{"compound": "Ti4Fe5Al", "space_group": "P4/mmm", "method": "DFT-r2SCAN", "ε′(633 nm)": 22, "optical dielectric constant (imaginary part, 633 nm)": 32}
{"compound": "CsKBr2F2", "space_group": "I4mm", "method": "r²SCAN+rVV10", "splitting of the top two valence bands [eV]": 0.06}
{"compound": "Sr4Au2Zn", "space_group": "R-3m", "method": "DFT-r2SCAN", "CIE 1976 lightness": 67, "colour parameter a*": 7, "colour coordinate b*": -3, "chroma (C*_ab)": 7}
{"compound": "Sc₂WRu₅B₂", "space_group": "#127", "method": "DFT-r2SCAN", "interband imaginary permittivity ε″ at 3 eV": 26, "interband imaginary permittivity ε″ at 5 eV": 14}
{"compound": "YBiMoO₆", "space_group": "#163", "method": "r²SCAN shifted to the HSE06 gap", "n_o(589 nm)": 2.75, "refractive index for 589 nm light polarised parallel to the c-axis": 2.71}
{"compound": "Sr₂NiPt₄Sn₃", "space_group": "#115", "method": "DFT-r2SCAN", "ρ [g/cm^3]": 10.3}
{"compound": "TiSnF6", "space_group": "P2/c", "method": "r²SCAN+rVV10", "titanium 3d occupation number per atom": 1.7, "centroid of the occupied Ti 3d PDOS (E_VBM = 0) [eV]": -4.43, "tin 5s occupation number per atom": 1.8, "centroid of the occupied Sn 5s PDOS (E_VBM = 0) [eV]": -2.30, "tin 5p occupation number per atom": 0.7, "centroid of the occupied Sn 5p PDOS (E_VBM = 0) [eV]": -3.28}
{"compound": "Sr₃Mg₂Zn", "space_group": "#123", "method": "DFT-r2SCAN", "wavelength of the dip in R(λ) [nm]": 670, "minimum reflectance of the dip [%]": 55}
{"compound": "MgVRuRh", "space_group": "F-43m", "method": "DFT-r2SCAN", "ΔH_f [eV atom⁻¹]": -0.4}
{"compound": "ordered ScAs₀.₇₅P₀.₂₅", "space_group": "#65", "method": "DFT-r2SCAN", "remark": "metallic, and in good metals electrons carry most of the heat", "bulk modulus divided by modulus of rigidity": 1.50, "longitudinal sound velocity [km/s]": 6.29, "transverse sound velocity [km/s]": 3.74, "Debye sound velocity v_D [km/s]": 4.14, "characteristic Debye temperature Θ [K]": 454, "κ_min [W/(m·K)]": 1.0}
{"compound": "Sr₂PdPt₄Sn₃", "space_group": "#115", "method": "DFT-r2SCAN", "closest Pt–Sn contact distance [Å]": 2.61, "closest Pd–Pt contact distance [Å]": 2.73, "closest Sr–Pt contact distance [Å]": 3.31}
{"compound": "YNiAl₆", "space_group": "#123", "method": "DFT-r2SCAN", "EFG V_zz (Y) [×10²¹ V/m²]": 5.51, "asymmetry parameter of the electric field gradient at Y": 0.00, "EFG V_zz (Ni) [×10²¹ V/m²]": 0.90, "asymmetry parameter of the electric field gradient at Ni": 0.00, "unsigned quadrupole coupling constant (QCC) of Ni [MHz]": 3.51, "max. NQR freq. (Ni) [MHz]": 1.75}